Simulation summary

the MnB2(102) surface in Pnma was studied in DFT-r2SCAN, where its vacuum work function equals 3.96 eV. When MnB2 (P6/mmm) is measured, the work function is 4.14 eV (thermionic emission).
The (311) surface of TiFeOs2Al2 in Cmmm was studied in DFT-r2SCAN, where its vacuum work function equals 4.82 eV.
the Sc5AsSe4(010) surface in Immm was studied in DFT-r2SCAN, where its vacuum work function equals 3.12 eV.
Within DFT-r2SCAN, the Ti2V2C3(201) surface in C2/m is found to have a vacuum work function of 3.68 eV.
the Sc2Co3Ge(0001) surface in P6_3/mmc was studied in DFT-r2SCAN, where its vacuum work function equals 3.39 eV.
Within DFT-r2SCAN, the (001) surface of BaThRe4Si4C2 in P4/mmm is found to have a vacuum work function of 1.48 eV.
The (11-2) surface of Co3AlSi5 in C2/c (no spin) was studied in DFT-r2SCAN, where its vacuum work function equals 4.97 eV.
The (01-12) surface of Pt3CuAg2 in P-3m1 was studied in r²SCAN+rVV10, where its vacuum work function equals 5.11 eV.
The (111) surface of B2 ScRu in Pm-3m was studied in DFT-r2SCAN, where its vacuum work function equals 3.81 eV.
Within DFT-r2SCAN, the CsLiB2C14(0001) surface in P-6m2 is found to have a vacuum work function of 1.25 eV.
the NbIrPt6B(100) surface in P4/mcc was studied in r²SCAN+rVV10, where its vacuum work function equals 5.12 eV.
Within DFT-r2SCAN, the (112) surface of TiCr2B4 in Immm is found to have a vacuum work function of 4.77 eV.
the Hf3ZnC2Bi(001) surface in C2/m was studied in DFT-r2SCAN, where its vacuum work function equals 3.85 eV.
Within DFT-r2SCAN, the L12 Fe3Pt(221) surface in Pm-3m is found to have a vacuum work function of 4.54 eV.
the Ti4ON(01-13) surface in P-3m1 was studied in DFT-r2SCAN, where its vacuum work function equals 3.81 eV.
The (210) surface of MgAuGa in Pnma was studied in DFT-r2SCAN, where its vacuum work function equals 4.15 eV.
Within r²SCAN+rVV10, the La5Ge3(0001) surface in P6_3/mcm is found to have a vacuum work function of 2.28 eV.
Within DFT-r2SCAN, the (02-21) surface of NiCuBi2 in P-3m1 (no spin) is found to have a vacuum work function of 4.24 eV.
the Nb5Ge3B(0001) surface in P6_3/mcm was studied in DFT-r2SCAN, where its vacuum work function equals 3.56 eV.
Within DFT-PBEsol, the Ni2PtGa3(001) surface in Cmmm (NSP calculation) is found to have a vacuum work function of 4.48 eV.
Within DFT-r2SCAN, the Hf3AlN(130) surface in Cmcm is found to have a vacuum work function of 3.93 eV.
Within r²SCAN+rVV10, the (001) surface of KNb2W13Bi2 in P4/nmm is found to have a vacuum work function of 2.79 eV.
the YZn2(121) surface in Imma was studied in DFT-r2SCAN, where its vacuum work function equals 3.64 eV.
The (112) surface of Ac3Ni4Rh2B6C3 in I4/mmm (no spin) was studied in DFT-PBEsol, where its vacuum work function equals 3.33 eV.
Within DFT-r2SCAN, the Y3Pd2(301) surface in P4/mbm is found to have a vacuum work function of 3.13 eV.
Within DFT-r2SCAN, the Cu4Te5Se(021) surface in Pmmn is found to have a vacuum work function of 4.82 eV.
Within DFT-r2SCAN, the Re7MnB16(11-20) surface in P-6m2 (NSP calculation) is found to have a vacuum work function of 4.78 eV.
the RbW2O5(001) surface in Pnma was studied in DFT-r2SCAN, where its vacuum work function equals 2.35 eV.
Within DFT-r2SCAN, the Co3Si(30-31) surface in P6_3/mmc is found to have a vacuum work function of 4.62 eV.
Within DFT-PBEsol, the (001) surface of TiV5W3Ag in P4/nmm is found to have a vacuum work function of 4.33 eV.
The (11-22) surface of TaMo3N6 in P63/mcm was studied in DFT-r2SCAN, where its vacuum work function equals 4.41 eV.
Within r²SCAN+rVV10, the RhBi3(101) surface in Pnma is found to have a vacuum work function of 3.88 eV.